First-principles data

Q: What does PBEsol give for rhombohedral Sn₂SrAs₂ (R-3m, rhombohedral) (biaxially strained by -1.6% in the (0001) plane)?
A: The energy relative to the unstrained cell is 4.736 meV/atom and the mean in-plane stress, positive in tension is -1.737 GPa.

Q: What does PBEsol give for Co3PdFe3 (R3)?
A: The density of states within about 0.2 eV of the Fermi level is 0.836 states/eV per atom, the spin polarisation near the Fermi level is -62.17 % and the largest spin moment on one atom is 2.654 μB.

Task: estimate the PBE result for trigonal Al₃Cu₂Ni (P-3m1, trigonal).
Answer: lowest optical phonon at the zone centre (negative if imaginary) 106.6 cm⁻¹

Q: What does HSE06 give for monoclinic AlGaIn₂Sb₄ (Cm, monoclinic)?
A: The computed smallest direct gap is 0.504 eV.

Task: estimate the MACE-MPA-0 (machine-learned potential) result for tetragonal AlGaMn₂Ge₂ (P4mm, tetragonal) (biaxially strained by -0.8% in the (110) plane).
Answer: volume 14.7 Å³ per atom

Q: What does PBE+U give for orthorhombic NiCrZnO₄ (Imma, orthorhombic)?
A: The volume is 10.6 Å³ per atom.

Q: What does MACE-MPA-0 (machine-learned potential) give for cubic Li₈Se₃O (Pm-3m, cubic)?
A: The volume is 15.6 Å³ per atom.

Q: What does PET-OMat-S (machine-learned potential) give for orthorhombic GaCr₃B₄ (Pmmm, orthorhombic)?
A: The formation energy is -0.34 eV per atom.

Task: estimate the PET-OMAD-S (machine-learned potential) result for orthorhombic InSc₂N₃ (Immm, orthorhombic) (biaxially strained by -2.4% in the (001) plane).
Answer: volume 11.2 Å³ per atom

Task: estimate the PBE0@PBE result for SiGe (C2/m) (-0.75% biaxial strain in the (100) plane).
Answer: computed smallest direct gap 1.900 eV

Q: What does PET-OMat-S (machine-learned potential) give for orthorhombic Al₄Cu₂NiPt (Pmmm, orthorhombic) (biaxially strained by -3% in the (001) plane)?
A: The energy relative to the unstrained cell is 6.337 meV/atom and the mean in-plane stress, positive in tension is -2.346 GPa.

Task: estimate the PET-MAD-S 1.6 (machine-learned potential) result for rhombohedral WAlN₂ (R-3m, rhombohedral).
Answer: elastic constant C44 260.5 GPa, Poisson's ratio (Hill average) 0.209, longitudinal speed of sound in a polycrystal 7.701 km/s, transverse speed of sound in a polycrystal 4.673 km/s and elastic Debye temperature 736.7 K

Q: What does PET-OMat-S (machine-learned potential) give for monoclinic TaLaO₄ (C2/c, monoclinic)?
A: The lowest optical phonon at the zone centre (negative if imaginary) is 93.62 cm⁻¹.

Task: estimate the HSE06@PBE result for a nanosheet of MoS₂ (in-plane εxx = εyy = -0.8%).
Answer: electron affinity 3.59 eV

Q: What does PBE give for V4Au2Sn2Si5 (C2/m)?
A: The formation energy is 0.01 eV per atom.

Task: estimate the PBEsol result for O3-CrKS₂.
Answer: lattice constant a 3.609 Å, lattice constant c 20.88 Å, density 3.283 g/cm³ and mean distance to the nearest neighbour 2.580 Å
Measurements on it find a = 3.618, c = 21.16 Å (CsCl2I type).